First-principles data

ZrSc2N3 (space group Immm) by DFT-LDA → mean atomic volume 11 Å³/atom